First-principles data

We ran DFT-r2SCAN on the (110) surface of B2 RuTi (Pm-3m) (17.2 Å film) and found that its N(E) within ~0.2 eV of EF is 0.448 states/eV per atom.
When the monoclinic Cu5Ni2 (100) surface (C2/m) (4.1 Å thick) is calculated with DFT-PBE (remark: doubtful), the N(E) within ~0.2 eV of EF is 0.822 states/eV per atom.
We ran DFT-PBEsol on the AlB2-type scandium diboride (11-20) surface (P6/mmm) (6.3 Å thick) and found that its N(E) within ~0.2 eV of EF is 0.603 states/eV per atom.
We ran optB88-vdW on a two-dimensional crystal of rhombohedral ZrTiNTe2 (R3m) (3L) and found that its N(E) within ~0.2 eV of EF is 0.408 states/eV per atom.
When the (11-20) surface plane of rhombohedral dicalcium nitride (Ca2N) (R-3m) (10.7 Å thick) is calculated with DFT (LDA), the N(E) within ~0.2 eV of EF is 0.368 states/eV per atom.
We ran PBE+D3(BJ) on a two-dimensional crystal of monoclinic NbTaPdS6 (Cm) (2L) and found that its N(E) within ~0.2 eV of EF is 0.164 states/eV per atom.
We ran DFT-PBEsol on the D019 GaFe3 (0001) surface (6.2 Å thick) and found that its N(E) within ~0.2 eV of EF is 1.048 states/eV per atom, its spin polarization near the Fermi level is -38.67 % and its highest spin magnetic moment among all atomic sites is 2.359 μB.
We ran DFT-PBEsol on the orthorhombic Al6CuNi5 (010) surface (Cmmm) (6.1 Å thick) and found that its N(E) within ~0.2 eV of EF is 0.476 states/eV per atom.
We ran DFT-PBE on the orthorhombic Pd5PtSi3 (010) surface (Amm2) (11.2 Å thick) (remark: doubtful: the k-mesh, or the interpolation on it, may be too coarse) and found that its N(E) within ~0.2 eV of EF is 0.290 states/eV per atom.
When tetragonal AgTi (P4/nmm) is calculated with WC, the N(E) within ~0.2 eV of EF is 0.451 states/eV per atom.
When the monoclinic Au2Pt3Ag (100) surface (C2) (9.3 Å thick) is calculated with DFT-r2SCAN, the N(E) within ~0.2 eV of EF is 0.731 states/eV per atom.
When the (110) surface of PtAu (P4/mmm) (6.0 Å film) is calculated with DFT-PBE (remark: doubtful: the k-mesh, or the interpolation on it, may be too coarse), the N(E) within ~0.2 eV of EF is 0.936 states/eV per atom.
We ran SCC-DFTB (tight binding) on rhombohedral silver (Ag) (R-3m) and found that its N(E) within ~0.2 eV of EF is 0.350 states/eV per atom and its average Fermi velocity is 10.95 10⁵ m/s.
When the (110) surface of Pd (Fm-3m) (5.6 Å film) is calculated with DFT-PBE, the N(E) within ~0.2 eV of EF is 2.502 states/eV per atom.
When the (110) surface plane of cubic lanthanum hexaboride (LaB6) (Pm-3m) (8.8 Å thick) is calculated with DFT-PBEsol, the N(E) within ~0.2 eV of EF is 0.303 states/eV per atom.
When AgNiSn2 (P-3m1) is calculated with DFT-PBE, the N(E) within ~0.2 eV of EF is 0.447 states/eV per atom and the average Fermi velocity is 7.527 10⁵ m/s.
When the orthorhombic WTi2Ge6 (001) surface (C222) (20.1 Å thick) is calculated with DFT-PBEsol, the N(E) within ~0.2 eV of EF is 0.519 states/eV per atom.
We ran DFT-PBE on the (11-20) surface of InCu2Sb (P-6m2) (12.6 Å film) and found that its N(E) within ~0.2 eV of EF is 0.389 states/eV per atom.
We ran DFT-PBEsol on the CrB-type zirconium monosilicide (110) surface (7.0 Å thick) and found that its N(E) within ~0.2 eV of EF is 0.854 states/eV per atom.
We ran DFT-PBEsol on a (010) slab of SnCa2Ge (roughly 9 angstroms thick, using the ordered phase's crystallographic axes, outermost calcium atoms replaced by barium) and found that its N(E) within ~0.2 eV of EF is 0.656 states/eV per atom.
When the monoclinic WNbGe2Si2 (010) surface (Cm) (8.2 Å thick) is calculated with r2SCAN+rVV10, the N(E) within ~0.2 eV of EF is 0.559 states/eV per atom.
When a (111) film of Rb2SbCl6 (about 12 Å thick) is calculated with BLYP, the N(E) within ~0.2 eV of EF is 0.381 states/eV per atom.
When rock-salt hafnium nitride is calculated with RPBE, the N(E) within ~0.2 eV of EF is 0.304 states/eV per atom and the average Fermi velocity is 10.95 10⁵ m/s.
We ran DFT-PBE on the tetragonal NbSiAs (100) surface (P4/nmm) (8.8 Å thick) and found that its N(E) within ~0.2 eV of EF is 0.507 states/eV per atom.